Calculated properties

When Ga2Au4YLa5 in I4mm, No. 107 is calculated with PET-OMat-S (machine-learned potential), the shear modulus (Hill average) is 23.74 GPa, the Young's modulus (Hill average) is 63.10 GPa, the elastic constant C11 is 98.61 GPa, the elastic constant C12 is 45.22 GPa, the elastic constant C13 is 43.72 GPa and the elastic constant C33 is 91.66 GPa. We ran MACE-MPA-0 (machine-learned potential) on MoV3Si2 in Fmm2, No. 42 and found that its shear modulus (Hill average) is 81.97 GPa, its Young's modulus (Hill average) is 214.8 GPa, its Poisson's ratio (Hill average) is 0.310, its longitudinal speed of sound in a polycrystal is 6.867 km/s, its transverse speed of sound in a polycrystal is 3.601 km/s and its elastic Debye temperature is 505.4 K. We ran Stillinger-Weber (force field) on ordered ZnSe0.5Te0.5 in P3m1, No. 156 and found that its shear modulus (Hill average) is 30.07 GPa, its Young's modulus (Hill average) is 79.41 GPa, its elastic constant C11 is 131.7 GPa, its elastic constant C12 is 62.43 GPa, its elastic constant C13 is 45.44 GPa and its elastic constant C33 is 102.7 GPa. We ran PET-MAD-S 1.6 (machine-learned potential) on Sc2GeTe in R3m, No. 160 and found that its shear modulus (Hill average) is 38.07 GPa, its Young's modulus (Hill average) is 94.90 GPa, its elastic constant C11 is 105.2 GPa, its elastic constant C12 is 27.00 GPa, its elastic constant C13 is 45.91 GPa and its elastic constant C33 is 119.4 GPa. When LiKSe in P4/nmm, No. 129 is calculated with DFT (PBEsol), the shear modulus (Hill average) is 16.27 GPa, the Young's modulus (Hill average) is 40.47 GPa, the elastic constant C11 is 53.11 GPa, the elastic constant C12 is 10.20 GPa, the elastic constant C13 is 17.62 GPa and the elastic constant C33 is 39.74 GPa. When AlSnKF6 in P1, No. 1 is calculated with PET-MAD-S 1.6+D3(BJ) (machine-learned potential) (remark: doubtful), the shear modulus (Hill average) is 20.15 GPa, the Young's modulus (Hill average) is 48.79 GPa, the Poisson's ratio (Hill average) is 0.211, the longitudinal speed of sound in a polycrystal is 3.673 km/s, the transverse speed of sound in a polycrystal is 2.224 km/s and the elastic Debye temperature is 307.1 K. We ran PET-OMat-S (machine-learned potential) on SnCdAg2S2Se2 in Fmm2, No. 42 and found that its shear modulus (Hill average) is 14.93 GPa, its Young's modulus (Hill average) is 40.45 GPa, its Poisson's ratio (Hill average) is 0.354, its longitudinal speed of sound in a polycrystal is 3.585 km/s, its transverse speed of sound in a polycrystal is 1.703 km/s and its elastic Debye temperature is 190.2 K. We ran DFT (PBEsol) on TaScCa2O6 in P4/mmm, No. 123 and found that its shear modulus (Hill average) is 91.66 GPa, its Young's modulus (Hill average) is 232.6 GPa, its elastic constant C11 is 275.1 GPa, its elastic constant C12 is 141.2 GPa and its elastic constant C13 is 76.90 GPa. We ran MACE-MPA-0 (machine-learned potential) on sodium metaborate in Cc, No. 9 and found that its shear modulus (Hill average) is 20.32 GPa, its Young's modulus (Hill average) is 52.88 GPa, its Poisson's ratio (Hill average) is 0.301, its longitudinal speed of sound in a polycrystal is 5.901 km/s, its transverse speed of sound in a polycrystal is 3.149 km/s and its elastic Debye temperature is 441.7 K. We ran r2SCAN meta-GGA on SnHfO4 in Cmmm, No. 65 and found that its shear modulus (Hill average) is 105.2 GPa, its Young's modulus (Hill average) is 272.3 GPa, its Poisson's ratio (Hill average) is 0.294, its longitudinal speed of sound in a polycrystal is 6.662 km/s and its transverse speed of sound in a polycrystal is 3.598 km/s. We ran PET-OMat-S (machine-learned potential) on Zn2Fe2Ge in P-3m1, No. 164 and found that its shear modulus (Hill average) is 35.06 GPa, its Young's modulus (Hill average) is 94.57 GPa, its elastic constant C11 is 179.0 GPa, its elastic constant C12 is 110.0 GPa, its elastic constant C13 is 44.18 GPa and its elastic constant C33 is 189.2 GPa. We ran MACE-MPA-0 (machine-learned potential) on In2La3Ge in P-3m1, No. 164 and found that its shear modulus (Hill average) is 13.94 GPa, its Young's modulus (Hill average) is 38.42 GPa, its elastic constant C11 is 73.88 GPa, its elastic constant C12 is 51.26 GPa, its elastic constant C13 is 31.34 GPa and its elastic constant C33 is 95.16 GPa. When ZrSi3CGe3 in Pmm2, No. 25 is calculated with MACE-MPA-0 (machine-learned potential), the shear modulus (Hill average) is 19.87 GPa, the Young's modulus (Hill average) is 54.79 GPa, the Poisson's ratio (Hill average) is 0.379, the longitudinal speed of sound in a polycrystal is 4.887 km/s, the transverse speed of sound in a polycrystal is 2.159 km/s and the elastic Debye temperature is 268.4 K. When AuCuK2O4 in Amm2, No. 38 is calculated with DFT (PBEsol), the shear modulus (Hill average) is 16.04 GPa, the Young's modulus (Hill average) is 41.84 GPa, the Poisson's ratio (Hill average) is 0.304, the longitudinal speed of sound in a polycrystal is 3.542 km/s and the transverse speed of sound in a polycrystal is 1.879 km/s. We ran PET-MAD-S 1.6 (machine-learned potential) on SrCa2PbTe2Se2 in P2/m and found that its shear modulus (Hill average) is 26.70 GPa, its Young's modulus (Hill average) is 66.29 GPa, its highest zone-centre vibration of the computed cell is 227.2 cm⁻¹, its energy of mixing from SrCa2PbTe4 and SrCa2PbSe4 in the P2/m structure is 47.39 meV/atom, its Poisson's ratio (Hill average) is 0.241 and its longitudinal speed of sound in a polycrystal is 3.878 km/s. We ran DFT (PBEsol) on ScNa3O3 in Pm-3m, No. 221 and found that its shear modulus (Hill average) is 65.23 GPa, its Young's modulus (Hill average) is 160.4 GPa, its elastic constant C11 is 204.7 GPa, its elastic constant C12 is 45.68 GPa and its elastic constant C44 is 57.12 GPa. We ran SevenNet-l3i5 (machine-learned potential) on Ga3PtBa in I4mm, No. 107 and found that its shear modulus (Hill average) is 15.65 GPa, its Young's modulus (Hill average) is 42.94 GPa, its elastic constant C11 is 72.67 GPa, its elastic constant C12 is 34.86 GPa, its elastic constant C13 is 51.59 GPa and its elastic constant C33 is 97.39 GPa. When HfV2Al2In2 in Imm2 is calculated with PET-OMat-S (machine-learned potential), the shear modulus (Hill average) is 63.34 GPa, the Young's modulus (Hill average) is 159.6 GPa, the highest zone-centre vibration of the computed cell is 339.1 cm⁻¹, the energy of mixing from HfV2In4 and HfV2Al4 in the I4/mmm structure is 40.49 meV/atom, the Poisson's ratio (Hill average) is 0.260 and the longitudinal speed of sound in a polycrystal is 5.095 km/s. When BiCuLi2 in F-43m, No. 216 is calculated with PET-OMat-S (machine-learned potential), the shear modulus (Hill average) is 19.99 GPa, the Young's modulus (Hill average) is 52.16 GPa, the elastic constant C11 is 53.97 GPa, the elastic constant C12 is 39.81 GPa, the elastic constant C44 is 38.75 GPa and the Poisson's ratio (Hill average) is 0.305. We ran N12 on Na4OCl2 in I4/mmm, No. 139 and found that its shear modulus (Hill average) is 18.21 GPa, its Young's modulus (Hill average) is 45.49 GPa, its elastic constant C11 is 61.76 GPa, its elastic constant C12 is 11.21 GPa and its elastic constant C13 is 16.08 GPa. We ran Stillinger-Weber (force field) on Cd2Zn3S3Se2 in R3m and found that its shear modulus (Hill average) is 34.10 GPa, its Young's modulus (Hill average) is 88.73 GPa, its elastic constant C11 is 120.5 GPa, its elastic constant C12 is 52.78 GPa, its elastic constant C13 is 48.01 GPa and its elastic constant C33 is 129.8 GPa. When PtMoNb2 in Fm-3m, No. 225 is calculated with SevenNet-l3i5 (machine-learned potential), the shear modulus (Hill average) is 28.43 GPa, the Young's modulus (Hill average) is 81.70 GPa, the elastic constant C11 is 225.9 GPa, the elastic constant C12 is 209.5 GPa, the elastic constant C44 is 60.84 GPa and the Poisson's ratio (Hill average) is 0.437. When HgCdBe2Se4 in I-4, No. 82 is calculated with MACE-MPA-0+D3(BJ) (machine-learned potential), the shear modulus (Hill average) is 26.18 GPa, the Young's modulus (Hill average) is 69.17 GPa, the elastic constant C11 is 95.99 GPa, the elastic constant C12 is 55.51 GPa, the elastic constant C13 is 53.15 GPa and the elastic constant C33 is 72.02 GPa. We ran MACE-MPA-0 (machine-learned potential) on Ti2TaN3 in P63mc, No. 186 and found that its shear modulus (Hill average) is 55.24 GPa, its Young's modulus (Hill average) is 153.2 GPa, its elastic constant C11 is 309.0 GPa, its elastic constant C12 is 192.8 GPa, its elastic constant C13 is 196.4 GPa and its elastic constant C33 is 252.8 GPa.